amorphous Ga-Zn oxide (Ga:Zn = 5:1), Ga atom (bonded to 6 O; 3.50 Å from the defect) at an O vacancy holding one H (charge +1; as H on metal; the missing O was bonded to 3 Ga; nearest metals Ga at 1.7 Å, Ga at 2.3 Å, Ga at 2.5 Å, Ga at 2.9 Å and Ga at 3.3 Å) by HSE06 on r²SCAN geometries (remark: such values missed their lab check; a learned potential made the glass) => NQCC C_Q for Ga-71 19.8 MHz
amorphous oxide of In and Ga in the atomic ratio 1:2, Ga atom (bonded to 6 O at 1.92 to 2.16 Å), defect-free, quenched sample 8 by r²SCAN (remark: such values missed their lab check; a learned potential made the glass) => NQCC C_Q for Ga-71 16.2 MHz, asymmetry parameter η of the electric field gradient tensor 0.12
amorphous oxide of Ga and Zn in the atomic ratio 1:2, Ga atom (bonded to 4 O; 3.00 Å from the defect) at an O vacancy (charge 0; the missing O was bonded to 1 Ga and 3 Zn; nearest metals Zn at 1.7 Å, Zn at 1.8 Å, Zn at 1.9 Å, Ga at 3.0 Å and Zn at 3.2 Å) by r²SCAN (remark: such values missed their lab check; a learned potential made the glass; includes a lasting rearrangement of the glass) => NQCC C_Q for Ga-71 18.4 MHz, asymmetry parameter η of the electric field gradient tensor 0.65
amorphous oxide of In and Ga in the atomic ratio 1:1, Ga atom (bonded to 4 O; 3.45 Å from the defect) at interstitial H (charge -1; as a hydroxyl; nearest metals Ga at 2.6 Å, In at 2.6 Å, In at 2.6 Å, Ga at 3.1 Å and In at 3.2 Å) by r²SCAN (remark: such values missed their lab check; a learned potential made the glass; it may ionize in a larger cell; metals trap two of the electrons, and in HSE06 such forms are almost never as stable as charge +1; includes a lasting rearrangement of the glass) => NQCC C_Q for Ga-71 -11.9 MHz, asymmetry parameter η of the electric field gradient tensor 0.88
amorphous In-Ga-Zn oxide (In:Ga:Zn = 1:2:1), Ga atom (bonded to 5 O; 3.56 Å from the defect) at interstitial H (charge +1; as a hydroxyl; nearest metals Ga at 2.3 Å, In at 2.6 Å, Ga at 2.8 Å, Ga at 2.8 Å and Ga at 2.9 Å) by LAK on r²SCAN geometries (remark: such values missed their lab check; a learned potential made the glass; the sign means little, as η is near 1) => NQCC C_Q for Ga-71 8.1 MHz
amorphous Ga2O3, Ga atom (bonded to 4 O; 3.60 Å from the defect) at interstitial H (charge +1; as a hydroxyl; nearest metals Ga at 2.4 Å, Ga at 2.5 Å, Ga at 2.5 Å, Ga at 2.6 Å and Ga at 3.0 Å) by LAK on r²SCAN geometries (remark: such values missed their lab check; a learned potential made the glass) => NQCC C_Q for Ga-71 -7.8 MHz
amorphous oxide of Ga and Zn in the atomic ratio 2:1, Ga atom (bonded to 5 O; to 4 O without the defect; 3.86 Å from the defect) at an O vacancy holding one H (charge +1; as H on metal; the missing O was bonded to 3 Ga; nearest metals Ga at 1.6 Å, Ga at 2.2 Å, Ga at 2.7 Å, Zn at 3.2 Å and Ga at 3.5 Å) by r²SCAN (remark: such values missed their lab check; a learned potential made the glass) => NQCC C_Q for Ga-71 -8.8 MHz, asymmetry parameter η of the electric field gradient tensor 0.84
amorphous oxide of Ga and Zn in the atomic ratio 1:1, Ga atom (bonded to 4 O; 2.76 Å from the defect) at an O vacancy holding one H (charge +1; as H on metal; the missing O was bonded to 1 Ga and 3 Zn; nearest metals Ga at 1.9 Å, Zn at 2.1 Å, Zn at 2.7 Å, Ga at 2.8 Å and Zn at 3.1 Å) by LAK on r²SCAN geometries (remark: such values missed their lab check; a learned potential made the glass) => NQCC C_Q for Ga-71 20.1 MHz
InGaZnO4 with an amorphous structure, Ga atom (with a share of the trapped electrons; neighbours O at 1.85, 1.85 and 2.03 Å; nearest metal Ga at 2.49 Å; 1.55 Å from the defect) at an O vacancy holding one H (charge -1; as H on metal; the missing O was bonded to 2 Ga and 1 Zn; nearest metals Ga at 1.5 Å, Ga at 1.5 Å, Zn at 2.0 Å, Zn at 3.8 Å and In at 3.8 Å) by HSE06 on r²SCAN geometries (remark: such values missed their lab check; a learned potential made the glass; metals trap two of the electrons, and in HSE06 such forms are almost never as stable as charge +1; the sign means little, as η is near 1) => NQCC C_Q for Ga-71 32.8 MHz, asymmetry parameter η of the electric field gradient tensor 0.96
a-In–Ga–Zn–O with cation ratio In:Ga:Zn = 1:4:1, Ga atom (bonded to 5 O; 3.21 Å from the defect) at an O vacancy (charge +2; the missing O was bonded to 3 In and 1 Ga; nearest metals In at 2.4 Å, In at 2.5 Å, In at 2.5 Å, Ga at 2.5 Å and Ga at 3.2 Å) by HSE06 on r²SCAN geometries (remark: such values missed their lab check; a learned potential made the glass; includes a lasting rearrangement of the glass) => NQCC C_Q for Ga-71 -31.6 MHz
amorphous oxide of In and Ga in the atomic ratio 2:1, Ga atom (bonded to 4 O; 3.15 Å from the defect) at an O vacancy holding one H (charge -1; as H on metal; the missing O was bonded to 1 In and 2 Ga; nearest metals In at 1.5 Å, Ga at 2.1 Å, Ga at 2.1 Å, In at 3.2 Å and Ga at 3.4 Å) by LAK on r²SCAN geometries (remark: such values missed their lab check; a learned potential made the glass; the structure isn't a minimum in HSE06; it may ionize in a larger cell; metals trap two of the electrons, and in HSE06 such forms are almost never as stable as charge +1) => NQCC C_Q for Ga-71 21.4 MHz
amorphous In-Ga-Zn oxide (In:Ga:Zn = 1:3:6), Ga atom (bonded to 4 O; to 5 O without the defect; 3.05 Å from the defect) at interstitial H (charge +1; as a hydroxyl; nearest metals Zn at 2.4 Å, Zn at 2.4 Å, Zn at 2.5 Å, Ga at 2.6 Å and Zn at 2.6 Å) by HSE06 on r²SCAN geometries (remark: such values missed their lab check; a learned potential made the glass) => NQCC C_Q for Ga-71 20.0 MHz
a-In–Ga–Zn–O with cation ratio In:Ga:Zn = 2:3:1, Ga atom (with a share of the trapped electrons; neighbours O at 1.93, 1.95 and 1.99 Å; nearest metal Zn at 2.51 Å; 1.77 Å from the defect) at an O vacancy with one H 3.9 Å away (charge -1; as H on metal; the missing O was bonded to 1 In, 2 Ga and 1 Zn; the metals nearest to the vacant site are Zn at 1.5 Å, Ga at 1.8 Å, Ga at 2.1 Å, Zn at 2.6 Å and In at 3.6 Å) by LAK on r²SCAN geometries (remark: such values missed their lab check; a learned potential made the glass; metals trap two of the electrons, and in HSE06 such forms are almost never as stable as charge +1) => NQCC C_Q for Ga-71 -28.2 MHz, asymmetry parameter η of the electric field gradient tensor 0.10
amorphous In-Ga oxide (In:Ga = 3:1), Ga atom (bonded to 4 O at 1.84 to 1.88 Å), defect-free, quenched sample 6 by HSE06 on r²SCAN geometries (remark: such values missed their lab check; a learned potential made the glass) => NQCC C_Q for Ga-71 -14.5 MHz
amorphous In-Ga oxide (In:Ga = 1:5), Ga atom (bonded to 4 O; 3.98 Å from the defect) at an O vacancy holding one H (charge -1; as H on metal; the missing O was bonded to 1 In and 2 Ga; nearest metals Ga at 1.8 Å, In at 2.1 Å, Ga at 2.1 Å, Ga at 3.4 Å and Ga at 3.6 Å) by LAK on r²SCAN geometries (remark: such values missed their lab check; a learned potential made the glass; metals trap two of the electrons, and in HSE06 such forms are almost never as stable as charge +1; the sign means little, as η is near 1) => NQCC C_Q for Ga-71 17.7 MHz
a-In–Ga–Zn–O with cation ratio In:Ga:Zn = 2:1:2, Ga atom (neighbours O at 1.81, 1.83 and 1.91 Å; H at 1.52 Å; nearest metal In at 3.01 Å; 1.52 Å from the defect) at an O vacancy with one H 3.5 Å away (charge -1; as H on metal; the missing O was bonded to 1 In, 1 Ga and 1 Zn; the metals nearest to the vacant site are Zn at 1.7 Å, In at 1.9 Å, In at 2.4 Å, Zn at 3.3 Å and In at 3.4 Å) by r²SCAN (remark: such values missed their lab check; a learned potential made the glass; it may ionize in a larger cell; metals trap two of the electrons, and in HSE06 such forms are almost never as stable as charge +1; the sign means little, as η is near 1) => NQCC C_Q for Ga-71 25.0 MHz, asymmetry parameter η of the electric field gradient tensor 0.96
a-In–Ga–Zn–O with cation ratio In:Ga:Zn = 2:1:3, Ga atom (bonded to 4 O; 2.76 Å from the defect) at interstitial H (charge +1; as a hydroxyl; nearest metals Zn at 2.6 Å, Ga at 2.8 Å, In at 2.8 Å, In at 2.8 Å and Ga at 2.9 Å) by r²SCAN (remark: such values missed their lab check; a learned potential made the glass; includes a lasting rearrangement of the glass) => NQCC C_Q for Ga-71 -12.9 MHz, asymmetry parameter η of the electric field gradient tensor 0.69
amorphous Ga-Zn oxide (Ga:Zn = 1:5), Ga atom (bonded to 4 O; 3.88 Å from the defect) at interstitial H (charge -1; as a hydroxyl; nearest metals Zn at 2.3 Å, Zn at 2.5 Å, Zn at 2.8 Å, Zn at 3.0 Å and Zn at 3.4 Å) by LAK on r²SCAN geometries (remark: such values missed their lab check; a learned potential made the glass; metals trap two of the electrons, and in HSE06 such forms are almost never as stable as charge +1; includes a lasting rearrangement of the glass) => NQCC C_Q for Ga-71 -6.3 MHz